First-principles data

Q: What does transition-state theory on ωB97M-V//r²SCAN+rVV10 give for the reaction O-[C3H9Si]* + Al(iBu)3 → O-Al(iBu)2* + [C3H9Si]iBu (Al(iBu)3 = triisobutylaluminium) at a full inhibitor layer of (dimethylamino)trimethylsilane (bound by SiMe3(NMe2) + H* → SiC3H9* + C2H7N; 2.8 per nm²), less one molecule per cell, on amorphous SiO2 with 4.1 OH per nm² (1.45 nm² cell, gas at 10 Pa) (remark: not checked against measurements; one patch of a glass that a learned potential made; the slab has a lower form; with estimated vibrations)?
A: The common logarithm of the forward reaction rate coefficient (per second, from the adsorbed state) at 250 °C is -11.3.